Calculated properties

crystal; system; theory; remark; reaction energy ΔE for V_O (charge 0) + ½N2 → filled site (charge -1) with EF at the conduction band minimum (negative if favourable) [eV]
single N-for-O substitution in a low-density model of amorphous InGaZnO4 at 4.75 g/cm³; O site, d(O–Ga) = 1.84, 2.02 Å, d(O–In) = 2.25 Å and d(O–Zn) = 2.35 Å in the defect-free cell; hybrid DFT (HSE06); "a learned potential made the glass; not checked against measurements, and a related check on crystals missed; one site in one model"; -0.35